First-principles data

ScZrRhCu (F-43m), at 3 GPa by r2SCAN meta-GGA (remark: without LO-TO splitting) -> highest-frequency Γ mode without LO–TO splitting 239 1/cm
rhombohedral Lu<sub>6</sub>NbO<sub>12</sub> (R-3) by GGA-PBEsol (remark: without LO-TO splitting) -> highest-frequency Γ mode without LO–TO splitting 743 1/cm
hexagonal Ni<sub>2</sub>Co<sub>3</sub>Pd (P-6m2) by GGA-PBEsol (remark: without LO-TO splitting) -> highest-frequency Γ mode without LO–TO splitting 303 1/cm
HfTi5Mo2Ga4 (C2/m), +2.4% biaxial strain in the (001) plane, other dimensions held by PET-OMAD-S (machine-learned potential) (remark: without LO-TO splitting) -> highest-frequency Γ mode without LO–TO splitting 278 1/cm
orthorhombic H<sub>5</sub>NBr<sub>2</sub> (Imm2), keeping the H<sub>5</sub>NCl<sub>2</sub> lattice by vdW-DF3-opt1 (remark: without LO-TO splitting) -> highest-frequency Γ mode without LO–TO splitting 3183 1/cm
cubic Ba<sub>2</sub>GaTaO<sub>6</sub> (Fm-3m), keeping the Ba<sub>2</sub>InTaO<sub>6</sub> lattice by r2SCAN meta-GGA (remark: without LO-TO splitting) -> highest-frequency Γ mode without LO–TO splitting 696 1/cm
rhombohedral In<sub>2</sub>CO (R-3m) by HSE06 hybrid DFT (remark: without LO-TO splitting) -> highest-frequency Γ mode without LO–TO splitting 555 1/cm
YNi3Zn2 (P6/mmm) by HSE06 hybrid DFT (remark: without LO-TO splitting) -> highest-frequency Γ mode without LO–TO splitting 293 1/cm